First-principles data

r2SCAN+rVV10 predicts that the etch step (*Ge)(*GeH)2GeCl + HF(g) → (*Ge)(*GeH)GeClF + *GeH2 (HF breaking the Ge-Ge chain bond) on Ge(110), with one H on each top Ge atom (1.36 nm² cell) has a length of the newly formed Ge–F bond in the product of 1.78 Å and a length of the newly formed Ge–H bond in the product of 1.56 Å.